Na3LaAs2 [P-3m1]; PET-MAD-S 1.6 (machine-learned potential); elastic constant C44: 32.95 GPa; Poisson's ratio (Voigt–Reuss–Hill average): 0.210; longitudinal sound velocity vl (polycrystalline): 4.514 km/s; polycrystalline transverse sound velocity: 2.734 km/s; elastic-constant Debye temperature TD: 313.5 K
Y2InC [P63/mmc]; SevenNet-l3i5 (machine-learned potential); elastic constant C44: 38.02 GPa; Poisson's ratio (Voigt–Reuss–Hill average): 0.282; longitudinal sound velocity vl (polycrystalline): 4.800 km/s; polycrystalline transverse sound velocity: 2.644 km/s; elastic-constant Debye temperature TD: 310.5 K
SnSi7 [P-4m2], constrained to the GeSi7 lattice; PET-OMAD-S (machine-learned potential); elastic constant C44: 49.05 GPa; Poisson's ratio (Voigt–Reuss–Hill average): 0.331; longitudinal sound velocity vl (polycrystalline): 6.955 km/s; polycrystalline transverse sound velocity: 3.498 km/s; elastic-constant Debye temperature TD: 428.0 K
TlCrF6 [R-3]; DFT (r2SCAN); elastic constant C44: 43.78 GPa; maximum local spin moment: 2.534 μB; Poisson's ratio (Voigt–Reuss–Hill average): 0.208; longitudinal sound velocity vl (polycrystalline): 3.379 km/s; polycrystalline transverse sound velocity: 2.051 km/s; elastic-constant Debye temperature TD: 284.4 K
LaIrH6 [R-3m], on the lattice of LaCrH6; PET-OMat-S (machine-learned potential); elastic constant C44: 27.45 GPa; Poisson's ratio (Voigt–Reuss–Hill average): 0.242; longitudinal sound velocity vl (polycrystalline): 3.803 km/s; polycrystalline transverse sound velocity: 2.219 km/s; elastic-constant Debye temperature TD: 345.6 K
Ti2Co8Zn3InGa2 [I4/mmm]; PET-OMat-S (machine-learned potential); elastic constant C44: 97.26 GPa; Poisson's ratio (Voigt–Reuss–Hill average): 0.306; longitudinal sound velocity vl (polycrystalline): 5.589 km/s; polycrystalline transverse sound velocity: 2.956 km/s; elastic-constant Debye temperature TD: 423.9 K
Na2HCl [P4/mmm]; PET-OMAD-S (machine-learned potential); elastic constant C44: 12.23 GPa; Poisson's ratio (Voigt–Reuss–Hill average): 0.234; longitudinal sound velocity vl (polycrystalline): 5.041 km/s; polycrystalline transverse sound velocity: 2.971 km/s; elastic-constant Debye temperature TD: 364.6 K
Lu3CoO [R-3c]; PET-OMat-S (machine-learned potential); elastic constant C44: 65.21 GPa; Poisson's ratio (Voigt–Reuss–Hill average): 0.240; longitudinal sound velocity vl (polycrystalline): 3.966 km/s; polycrystalline transverse sound velocity: 2.320 km/s; elastic-constant Debye temperature TD: 288.9 K
Ca2MnCl6 [R-3]; rev-vdW-DF2; elastic constant C44: 5.94 GPa; maximum local spin moment: 4.430 μB; Poisson's ratio (Voigt–Reuss–Hill average): 0.270
Sr3PbO4 [Pm-3m]; DFT-PBEsol; elastic constant C44: 47.51 GPa; Poisson's ratio (Voigt–Reuss–Hill average): 0.263; longitudinal sound velocity vl (polycrystalline): 5.088 km/s; polycrystalline transverse sound velocity: 2.887 km/s; elastic-constant Debye temperature TD: 371.8 K
Li2ZnSiS4 [I-4]; PET-MAD-S 1.6 (machine-learned potential); elastic constant C44: 34.28 GPa; Poisson's ratio (Voigt–Reuss–Hill average): 0.292; longitudinal sound velocity vl (polycrystalline): 5.526 km/s; polycrystalline transverse sound velocity: 2.997 km/s; elastic-constant Debye temperature TD: 370.9 K
BaOsF6 [R-3m]; SevenNet-0 (machine-learned potential); elastic constant C44: 11.73 GPa; Poisson's ratio (Voigt–Reuss–Hill average): 0.412; longitudinal sound velocity vl (polycrystalline): 3.199 km/s; polycrystalline transverse sound velocity: 1.239 km/s; elastic-constant Debye temperature TD: 167.4 K